We ran rSCAN on CdHfPd2 (space group Fm-3m) (remark: doubtful: it includes the strain energy of another functional's geometry) and found that its energy of formation is -0.6 eV/atom. We ran PET-OMat-S (machine-learned potential) on HfZrC2 (space group P6_3/mmc, No. 194) and found that its energy of formation is -0.8 eV/atom. We ran BEEF-vdW on Sn4S5Se2Te (space group P3m1, No. 156) (remark: doubtful: it includes the strain energy of another functional's geometry) and found that its energy of formation is -0.3 eV/atom. When Sc2NiPd (space group P4/mmm) (4 + 4 superlattice) is calculated with SevenNet-l3i5 (machine-learned potential), the energy of formation is -0.7 eV/atom. When MoS2 (space group R-3m, No. 166) is calculated with rev-vdW-DF2, the energy of formation is -0.8 eV/atom. Experimentally, MoS2 (P63/mmc) has a formation enthalpy of -64.96 kcal/mol, or -0.939 eV/atom. When MoFeIr2 (space group P4/mmm) is calculated with rVV10 (remark: doubtful: it includes the strain energy of another functional's geometry), the energy of formation is -0.1 eV/atom. When Y2SnGe (space group Amm2) (3 + 3 superlattice) is calculated with DFT-r2SCAN, the energy of formation is -0.9 eV/atom. When AuInGeS4 (space group I-4, No. 82) is calculated with DFT-r2SCAN (remark: doubtful: it includes the strain energy of another functional's geometry), the energy of formation is -0.4 eV/atom. When Hg2Mg4S2Te3Se (space group Cm, No. 8) is calculated with DFT-r2SCAN, the energy of formation is -0.9 eV/atom. We ran DFT-HSE06 on SrPt3B (space group P4mm, No. 99) and found that its energy of formation is -0.7 eV/atom. When Rh10SnPb (space group Cmmm) (2 + 2 superlattice) is calculated with DFT-r2SCAN, the energy of formation is 0.0 eV/atom. When TaMoMnGe (space group F-43m, No. 216) is calculated with DFT-PBEsol, the energy of formation is -0.1 eV/atom. When Ta4FeCo (space group I422, No. 97) is calculated with DFT-HSE06 (remark: doubtful: it includes the strain energy of another functional's geometry), the energy of formation is 0.1 eV/atom. We ran DFT-r2SCAN on HfTiAg2 (space group P21/m) (2 + 2 superlattice) and found that its energy of formation is -0.1 eV/atom. When ZrCrV4C2 (space group Amm2, No. 38) (1 + 1 superlattice) is calculated with TM (remark: doubtful: it includes the strain energy of another functional's geometry), the energy of formation is -0.3 eV/atom. When VMo2Si3C6 (space group P3m1, No. 156) is calculated with DFT-PBEsol, the energy of formation is 0.2 eV/atom. When Hf3Ti3Te4Se2 (space group R32, No. 155) (1 + 1 superlattice) is calculated with WC (remark: doubtful: it includes the strain energy of another functional's geometry), the energy of formation is -0.9 eV/atom. We ran DFT-HSE06 on ZrNiCuAl (space group P-3m1) and found that its energy of formation is -0.5 eV/atom. We ran DFT-HSE06 on Ni2Sn2Al (space group P-3m1, No. 164) and found that its energy of formation is -0.3 eV/atom. When Au4AgIn (space group Cmmm) is calculated with DFT-r2SCAN, the energy of formation is -0.1 eV/atom. We ran DFT-PBEsol on HfPtNi4 (space group F-43m, No. 216) and found that its energy of formation is -0.5 eV/atom. When cubic CaNbO3 is calculated with DFT-HSE06 (remark: doubtful: it includes the strain energy of another functional's geometry), the energy of formation is -2.8 eV/atom. We ran PET-OMAD-S (machine-learned potential) on LaScPd2InGa (space group P2/c) (2 + 2 superlattice) and found that its energy of formation is -0.8 eV/atom. We ran SevenNet-0 (machine-learned potential) on YLuGe2 (space group Pbcm) (2 + 2 superlattice) and found that its energy of formation is -0.9 eV/atom.